DFT results

Si(100)-(2×1), with one H on each dimer atom, surface Si atom (bonded to H and 2 Si, and to O of the adsorbate; 0.1 Å above the adsorbate-free surface's top heavy atom) beside reacted CO2 (inserted into a surface Si-Si bond), coverage 0.85 per nm²; HSE06 ΔSCF on r2SCAN+rVV10 geometries (remark: other products may be lower); core-level Si 2p3/2 binding energy (from the vacuum level of the adsorbate-free surface, calibrated to one measured line): 105.18 eV; core-level Si 2p3/2 binding-energy shift (relative to the substrate's own line): 1.26 eV
dried amorphous SiO₂ surface with strained, exposed Si and a free OH density of 1.4 nm⁻², surface Si atom (bonded to 3 O, and to N of the adsorbate; 1.5 Å below the adsorbate-free surface's top heavy atom) beside reacted Zr(NEtMe)4 (split into C9H24N3Zr (on O and Si) and C3H8N (on Si)), surface concentration Γ = 0.69 nm⁻²; HSE06 ΔSCF on r2SCAN+rVV10 geometries (remark: its lab check passed, but had no case like this; one small patch, and a learned potential made the glass; the surface is metastable, as it has a lower form; other products may be lower); core-level Si 2p3/2 binding energy (from the vacuum level of the adsorbate-free surface, calibrated to one measured line): 108.87 eV; core-level Si 2p3/2 binding-energy shift (relative to the substrate's own line): 0.02 eV
pristine (010) facet of Pnma NiSi (smallest lattice constant b), surface Si atom (bonded to 4 Ni and Si, and to C of the adsorbate; 0.2 Å above the adsorbate-free surface's top heavy atom) beside reacted ZnEt2 (split into C2H5Zn (on Ni and Si) and C2H5 (on Si)), surface concentration Γ = 0.44 nm⁻²; RPBE ΔSCF on r2SCAN+rVV10 geometries (remark: its lab check passed, but had no case like this; the thin slab distorts; the surface is metastable, as it has a lower form; other products may be lower); core-level Si 2p3/2 binding energy (from the Fermi level, calibrated to one measured line): 99.27 eV; core-level Si 2p3/2 binding-energy shift (relative to the substrate's own line): -0.41 eV
clean β-Si₃N₄(0001) slab, surface Si atom (bonded to 4 N; 1.6 Å below the surface's top heavy atom; one of 9 alike); PBEsol ΔSCF on r2SCAN+rVV10 geometries (remark: its lab check passed, but had no case like this; the surface is metastable, as it has a lower form); core-level Si 2p3/2 binding energy (from the vacuum level, calibrated to one measured line): 106.57 eV